Calculated properties

freestanding (001)-oriented tetragonal HfO₂ (P42/nmc) thin film with a thickness of 6 cation layers, (a, b, c) = (3.6, 3.6, 5.2) Å for indexing, 2:1 Cl-for-O exchange on both faces, 1 O replaced per face per 25 Å² cell; r2SCAN+rVV10 (remark: not checked against measurements; the film left that phase as it relaxed, and what it became depends on the search); spacing between cation layers 1 and 2 (counted from the face with the higher vacuum level) 2.694 Å; spacing between cation layers 2 and 3 (counted from the face with the higher vacuum level) 2.647 Å; spacing between cation layers 3 and 4 (counted from the face with the higher vacuum level) 2.626 Å; spacing between cation layers 4 and 5 (counted from the face with the higher vacuum level) 2.585 Å; spacing between cation layers 5 and 6 (counted from the face with the higher vacuum level) 2.438 Å
gas-phase reaction e + PCl₂(NCO) → NCO⁺ + PCl₂ + 2e; CCSD(T)//ωB97X-D3(BJ) (remark: not checked against measurements); thermochemical threshold energy at 0 K 15.25 eV
a-Si₃N₄ with 4.3 NH₂/nm² and 4.3 NH/nm², reaction [C2H3O2]* + MoO2(acac)2 → acac* + [C2H3O2]MoO2(acac) (MoO2(acac)2 = bis(acetylacetonato)dioxomolybdenum) at a full inhibitor layer of acetic acid (bound by AcOH + NH2* → C2H3O2* + NH3; 4.3 per nm²), cell footprint 1.16 nm², gas pressure set to 10 Pa; transition-state theory on optB88-vdW//r2SCAN+rVV10 (remark: not checked against measurements; a higher saddle may lie on the way; from a constrained structure, not a true saddle; its edge-sharing tetrahedra may be unusually reactive; one patch of a glass that a learned potential made; the slab has a lower form; with estimated vibrations); log10 of the net rate per site in s⁻¹, ignoring competing reactions (150 °C) -25.8; log10 of the net rate per site in s⁻¹, ignoring competing reactions (250 °C) -21.7; log10 of the net rate per site in s⁻¹, ignoring competing reactions (350 °C) -18.9
wurtzite GaN (space group P63mc), Ca on Ga's site next to a vacancy of N, net spin 1 μB at charge +1 and 0 μB at charge 0; r2SCAN meta-GGA (remark: such values missed their lab check); effective phonon energy (charge +1, along the +1/0 configuration coordinate) 19 meV; relaxation energy (charge 0, from the geometry of charge +1) 0.88 eV; Huang Rhys factor (charge 0, from the geometry of charge +1) 34; effective phonon energy (charge 0, along the +1/0 configuration coordinate) 22 meV; emission width at 0 K (electron capture at charge +1) 0.40 eV